Simulation summary

According to PBEsol, a single Mo adatom on Cu(100) covered by one pseudomorphic Zn layer (remark: not checked against measurements; the adatom is metastable, as it's lower once it enters or rearranges the surface; the adatom is partly embedded, or the surface buckles under it; probably depends on the cell's size; the added element's arrangement is assumed) has an activation energy for adatom exchange with a surface atom of 0.532 eV.
According to r2SCAN+rVV10, a single Ru adatom on two layers of pseudomorphic Ag on W(110) (remark: not checked against measurements; a lower route may have been missed; the adatom is partly embedded, or the surface buckles under it; probably depends on the cell's size; the added element's arrangement is assumed) has an activation energy for adatom exchange with a surface atom of 0.805 eV.